[r²SCAN] Si4O5N2 on Si(001), Si dangling bond (backed by three Si, a centre of the Pb family) with added Br near the interface, 0.9 Å into the Si from interface 1 (remark: one site in one model; the site was built around H, so may be tight; a lower structure may be missing; not checked against measurements): passivation reaction energy referenced to molecular Br2 (E_F at Si mid-gap, negative = exothermic) = 0.08 eV, ΔE_rxn for passivation (HBr in, 1/2 H2 out, E_F at Si midgap, neg. = exothermic) = 0.62 eV